DFT results

r2SCAN-D4//ωB97X-D3(BJ) run on gas-phase dissociative ionization e⁻ + SiMe(NMe2)2 → SiMe(NMe2) + NMe2⁺ + 2 e⁻ (remark: not checked against measurements; a ground state's spin is unsure; the ion is taken intact, though it has a lower isomer) finished: thermodynamic threshold energy at 0 K = 10.87 eV
ωB97M-V//ωB97X-D3(BJ) run on dissociative (e,2e) ionization of gas-phase GeF(NH2)3 to NH2⁺ and neutral GeF(NH2)2 (remark: not checked against measurements) finished: thermodynamic threshold energy at 0 K = 14.90 eV
PBE0-D3(BJ)//ωB97X-D3(BJ) run on the gas-phase dissociative electron attachment e⁻ + YCl3(OMe2) → YCl3⁻ + Me2O (remark: not checked against measurements) finished: thermodynamic threshold energy at 0 K = -0.17 eV
ωB97M-V//ωB97X-D3(BJ) run on the gas-phase dissociative electron attachment e⁻ + C6F5 → C6F4⁻ (SMILES Fc1c#cc(F)c(F)c1F) + F, parent molecule: pentafluorophenyl radical (remark: not checked against measurements) finished: thermodynamic threshold energy at 0 K = 1.77 eV
CCSD(T)//ωB97X-D3(BJ) run on the gas-phase ion-pair formation e⁻ + SiOBr → SiO⁺ + Br⁻ + e⁻ (remark: not checked against measurements) finished: thermodynamic threshold energy at 0 K = 9.40 eV
B2GP-PLYP-D3(BJ)//ωB97X-D3(BJ) run on gas-phase negative ion formation via e⁻ + GeOCl2 → GeCl2⁻ + O (remark: not checked against measurements) finished: thermodynamic threshold energy at 0 K = 1.92 eV
r2SCAN-D4//ωB97X-D3(BJ) run on electron-impact ion-pair formation from gas-phase BiF4 giving BiF3⁺ and F⁻ (remark: not checked against measurements) finished: thermodynamic threshold energy at 0 K = 10.14 eV
r2SCAN-D4//ωB97X-D3(BJ) run on gas-phase dissociative ionization e⁻ + RuCpH → RuH + Cp⁺ + 2 e⁻ (remark: not checked against measurements) finished: thermodynamic threshold energy at 0 K = 11.86 eV
B2GP-PLYP-D3(BJ)//ωB97X-D3(BJ) run on gas-phase dissociative ionization e⁻ + BCl(NMe2)2 → BCl(NMe2)⁺ + NMe2 + 2 e⁻ (remark: not checked against measurements) finished: thermodynamic threshold energy at 0 K = 11.06 eV
ωB97M-V//ωB97X-D3(BJ) run on dissociative (e,2e) ionization of gas-phase La(OH)3 to OH⁺ and neutral La(OH)2 (remark: not checked against measurements) finished: thermodynamic threshold energy at 0 K = 18.24 eV
ωB97M-V//ωB97X-D3(BJ) run on gas-phase ion-pair formation e⁻ + InMe3(py) → InMe3⁻ + pyridine⁺ + e⁻, py: pyridine (remark: not checked against measurements) finished: thermodynamic threshold energy at 0 K = 9.64 eV
ωB97M-V//ωB97X-D3(BJ) run on gas-phase dissociative ionization e⁻ + RhMe(CO)4 → Rh(CO)4⁺ + CH3 + 2 e⁻ (remark: not checked against measurements) finished: thermodynamic threshold energy at 0 K = 8.45 eV
ωB97M-V//ωB97X-D3(BJ) run on dissociative (e,2e) ionization of gas-phase Fe(CO)3(NH3) to CO⁺ and neutral Fe(CO)2(NH3) (remark: not checked against measurements; spin-contaminated) finished: thermodynamic threshold energy at 0 K = 15.56 eV
ωB97M-V//ωB97X-D3(BJ) run on the gas-phase dissociative electron attachment e⁻ + CH3CHF → CHF + CH3⁻, parent molecule: 1-fluoroethyl radical (remark: not checked against measurements) finished: thermodynamic threshold energy at 0 K = 3.69 eV
B2GP-PLYP-D3(BJ)//ωB97X-D3(BJ) run on the gas-phase dissociative electron attachment e⁻ + CH2FCHF2 → CH2FCHF⁻ (as loosely held pieces) + F, parent molecule: 1,1,2-trifluoroethane (remark: not checked against measurements) finished: thermodynamic threshold energy at 0 K = 2.83 eV
ωB97M-V//ωB97X-D3(BJ) run on gas-phase dissociative electron attachment e⁻ + HfEt → Hf + C2H5⁻ (remark: not checked against measurements; an atom's spin-orbit lowering may be too small) finished: thermodynamic threshold energy at 0 K = 2.95 eV
B2GP-PLYP-D3(BJ)//ωB97X-D3(BJ) run on dissociative electron attachment to gas-phase PtF yielding F⁻ and Pt (remark: not checked against measurements; a ground state's spin is unsure) finished: thermodynamic threshold energy at 0 K = 0.07 eV
ωB97M-V//ωB97X-D3(BJ) run on ionizing electron–P(CF3)3 collision yielding a rearranged P(CF3)2 cation, neutral CF3 and 2 free electrons in the gas phase (remark: not checked against measurements) finished: thermodynamic threshold energy at 0 K = 11.49 eV
r2SCAN-D4//ωB97X-D3(BJ) run on gas-phase dissociative ionization e⁻ + GaMe(NMe2) → Ga(NMe2) + CH3⁺ + 2 e⁻ (remark: not checked against measurements) finished: thermodynamic threshold energy at 0 K = 11.25 eV
B2GP-PLYP-D3(BJ)//ωB97X-D3(BJ) run on reaction Te(CF3)2(g) + e⁻ → Te(CF3)⁻(g) + CF3(g) (remark: not checked against measurements) finished: thermodynamic threshold energy at 0 K = -0.50 eV
B2GP-PLYP-D3(BJ)//ωB97X-D3(BJ) run on the gas-phase dissociative ionization e⁻ + c-C4F8 → c-C4F7 + F⁺ + 2 e⁻, parent molecule: octafluorocyclobutane (remark: this method's mean absolute error is over its lab check's limit) finished: thermodynamic threshold energy at 0 K = 22.14 eV
PBE0-D3(BJ)//ωB97X-D3(BJ) run on gas-phase ion-pair formation e⁻ + HfH(NMe2)3 → Hf(NMe2)3⁺ + H⁻ + e⁻ (remark: not checked against measurements) finished: thermodynamic threshold energy at 0 K = 8.06 eV
PBE0-D3(BJ)//ωB97X-D3(BJ) run on dissociative (e,2e) reaction of gas-phase SiHF leading to neutral SiF and the H⁺ ion (remark: not checked against measurements) finished: thermodynamic threshold energy at 0 K = 16.62 eV
CCSD(T)//ωB97X-D3(BJ) run on dissociative attachment process e + HfHF2 → H⁻ + HfF2 in the gas phase (remark: not checked against measurements; the spin-orbit correction may lower a closed shell slightly too much) finished: thermodynamic threshold energy at 0 K = 2.08 eV
ωB97M-V//ωB97X-D3(BJ) run on dissociative attachment process e + SiBrI → I⁻ + SiBr in the gas phase (remark: not checked against measurements) finished: thermodynamic threshold energy at 0 K = -0.05 eV
PBE0-D3(BJ)//ωB97X-D3(BJ) run on gas-phase dissociative ionization e⁻ + Zr(OiPr)3 → Zr(OiPr)2⁺ + OiPr + 2 e⁻ (remark: not checked against measurements) finished: thermodynamic threshold energy at 0 K = 10.59 eV
ωB97M-V//ωB97X-D3(BJ) run on the gas-phase dissociative electron attachment e⁻ + TiEtCl3 → TiEtCl2⁻ (rearranged) + Cl (remark: not checked against measurements; unsure, as CCSD(T) disagrees) finished: thermodynamic threshold energy at 0 K = 2.55 eV
r2SCAN-D4//ωB97X-D3(BJ) run on the gas-phase dissociative electron attachment e⁻ + GeHCl → GeCl⁻ + H (remark: not checked against measurements) finished: thermodynamic threshold energy at 0 K = 1.32 eV
CCSD(T)//ωB97X-D3(BJ) run on the gas-phase dissociative electron attachment e⁻ + Ga(allyl)Me → Ga(allyl)⁻ (rearranged) + CH3 (remark: not checked against measurements) finished: thermodynamic threshold energy at 0 K = 1.17 eV
B2GP-PLYP-D3(BJ)//ωB97X-D3(BJ) run on the gas-phase dissociative ionization e⁻ + GaCl3(PH3) → GaCl2(PH3) + Cl⁺ + 2 e⁻ (remark: not checked against measurements) finished: thermodynamic threshold energy at 0 K = 17.25 eV
PBE0-D3(BJ)//ωB97X-D3(BJ) run on gas-phase ion-pair formation e⁻ + Ti(C5Me5)(OMe)3 → Ti(C5Me5)(OMe)2⁺ + OCH3⁻ + e⁻ (remark: not checked against measurements) finished: thermodynamic threshold energy at 0 K = 7.94 eV
B2GP-PLYP-D3(BJ)//ωB97X-D3(BJ) run on dissociative ionization of gaseous AlH2(NH3) to AlH2⁺ + NH3 + 2e⁻ by electron impact (remark: not checked against measurements) finished: thermodynamic threshold energy at 0 K = 8.01 eV